Simulation summary

We ran r2SCAN-D4//ωB97X-D3(BJ) on the gas-phase ligand exchange Ir(Me-amd)(CO)2 + SiH2Cl2 → IrCl(CO)2 + SiH2ClN(C(CH3)(NCH3))(CH3) (Me-amd: N,N'-dimethylacetamidinate) (remark: not checked against measurements) and found that its ΔH of reaction at 298 K is 78.0 kJ/mol. We ran PW6B95-D3(BJ)//ωB97X-D3(BJ) on the vapour-phase abstraction Al(CH₃CH(CH₃)O)(CH₃)₂ + Br → Al(CH₃C(CH₃)O)(CH₃)₂ + HBr and found that its ΔH of reaction at 298 K is 14.2 kJ/mol. We ran ωB97M-V//ωB97X-D3(BJ) on the gas-phase exchange reaction Hf(N(CH₃)₂)4 + BCl₃ → Hf(N(CH₃)₂)3Cl + BCl₂N(CH₃)₂ (remark: not checked against measurements) and found that its ΔH of reaction at 298 K is -183.9 kJ/mol, its reaction Gibbs free energy (T = 100 °C, p = 1 bar) is -183.1 kJ/mol, its reaction Gibbs free energy (T = 200 °C, p = 1 bar) is -183.4 kJ/mol, its reaction Gibbs free energy (T = 300 °C, p = 1 bar) is -183.8 kJ/mol and its reaction Gibbs free energy (T = 400 °C, p = 1 bar) is -184.2 kJ/mol. We ran ωB97M-V//ωB97X-D3(BJ) on the protonolysis reaction GeCl(OH)₃(g) + H₂O(g) → Ge(OH)₄(g) + HCl(g) and found that its ΔH of reaction at 298 K is 24.1 kJ/mol, its reaction Gibbs free energy (T = 100 °C, p = 1 bar) is 31.6 kJ/mol, its reaction Gibbs free energy (T = 200 °C, p = 1 bar) is 33.4 kJ/mol, its reaction Gibbs free energy (T = 300 °C, p = 1 bar) is 35.0 kJ/mol and its reaction Gibbs free energy (T = 400 °C, p = 1 bar) is 36.6 kJ/mol. We ran r2SCAN-D4//ωB97X-D3(BJ) on the gas-phase protolysis WO2Cl2 + CH3C(O)OH → WO2(CH3C(O)O)Cl + HCl (remark: the same calculation in ωB97M-V missed its lab check on transition metals' reaction enthalpies) and found that its ΔH of reaction at 298 K is -0.6 kJ/mol. We ran r2SCAN-D4//ωB97X-D3(BJ) on the protonolysis reaction SiH(CH₃)₃(g) + CH₃SH(g) → Si(CH₃)₃(SCH₃)(g) + H₂(g) and found that its ΔH of reaction at 298 K is -58.4 kJ/mol. We ran PBE0-D3(BJ)//ωB97X-D3(BJ) on the gas-phase oxidative addition Ir(Me-amd)(CO)2 + Si2H6 → Ir(Me-amd)(SiH3)2(CO)2 (Me-amd: N,N'-dimethylacetamidinate) (remark: the same calculation in ωB97M-V missed its lab check on transition metals' reaction enthalpies) and found that its ΔH of reaction at 298 K is -98.7 kJ/mol. We ran r2SCAN-D4//ωB97X-D3(BJ) on the gas-phase protolysis PtF6 + (CH3)3CNH2 → Pt((CH3)3CNH)F5 + HF (remark: the same calculation in ωB97M-V missed its lab check on transition metals' reaction enthalpies; a species has a lower, rearranged form; strong spin-orbit coupling is left out; a species is a high-lying triplet, not what would really form) and found that its ΔH of reaction at 298 K is -206.4 kJ/mol. We ran PW6B95-D3(BJ)//ωB97X-D3(BJ) on the gas-phase reaction between TiF₄ and GeH₃ yielding TiF₃ and GeH₃F by abstraction (remark: the same calculation in ωB97M-V missed its lab check on transition metals' reaction enthalpies) and found that its ΔH of reaction at 298 K is 9.4 kJ/mol. When the gas-phase protolysis Rh(acac)(cod) + HN(CH3)2 → Rh(N(CH3)2)(cod) + Hacac (Hacac: acetylacetone (enol), acac: acetylacetonate, cod: 1,5-cyclooctadiene) is calculated with PW6B95-D3(BJ)//ωB97X-D3(BJ) (remark: the same calculation in ωB97M-V missed its lab check on transition metals' reaction enthalpies), the ΔH of reaction at 298 K is 153.2 kJ/mol. When the gas-phase ligand exchange CuI + Al(N(CH3)2)3 → Cu(N(CH3)2) + Al(N(CH3)2)2I is calculated with PW6B95-D3(BJ)//ωB97X-D3(BJ) (remark: not checked against measurements), the ΔH of reaction at 298 K is 122.7 kJ/mol. When the gas-phase abstraction Cu(dmap)2 + H → Cu(CH3N(CH3)CH2C(CH3)O)(dmap) + H2 (dmap: 1-dimethylamino-2-propoxide) is calculated with PW6B95-D3(BJ)//ωB97X-D3(BJ) (remark: the same calculation in ωB97M-V missed its lab check on transition metals' reaction enthalpies), the ΔH of reaction at 298 K is -156.8 kJ/mol. When gas-phase oxidative addition of SiH₂Cl₂ at the iridium complex Ir(acac)(cod) to form Ir(SiH₂Cl)(acac)(cod)Cl (acac: acetylacetonate, cod: 1,5-cyclooctadiene) is calculated with ωB97M-V//ωB97X-D3(BJ) (remark: this method missed its lab check on transition metals' reaction enthalpies), the ΔH of reaction at 298 K is -26.3 kJ/mol, the reaction Gibbs free energy (T = 100 °C, p = 1 bar) is 45.5 kJ/mol, the reaction Gibbs free energy (T = 200 °C, p = 1 bar) is 64.9 kJ/mol, the reaction Gibbs free energy (T = 300 °C, p = 1 bar) is 84.2 kJ/mol and the reaction Gibbs free energy (T = 400 °C, p = 1 bar) is 103.4 kJ/mol. We ran CCSD(T)//PBE0-D3(BJ) on the gas-phase reaction cyclo[C(CO)CHCHCHCH] → cyclo[CCHCHCHCH] + CO (remark: not checked against measurements) and found that its molar reaction enthalpy at 298 K is 290.6 kJ/mol. We ran CCSD(T)//ωB97X-D3(BJ) on the gas-phase insertion WCl5 + GeH2 → W(GeH2Cl)Cl4 (remark: the same calculation in ωB97M-V missed its lab check on transition metals' reaction enthalpies; strong spin-orbit coupling is left out; the bond is only partly broken in the product) and found that its ΔH of reaction at 298 K is -193.6 kJ/mol. When the gas-phase reaction of Ti(CH₃)Cl₃ with CH₃CH(CH₃)OH to form Ti(CH₃CH(CH₃)O)(CH₃)Cl₂ by proton transfer and HCl elimination is calculated with PBE0-D3(BJ)//ωB97X-D3(BJ) (remark: the same calculation in ωB97M-V missed its lab check on transition metals' reaction enthalpies), the ΔH of reaction at 298 K is -11.1 kJ/mol.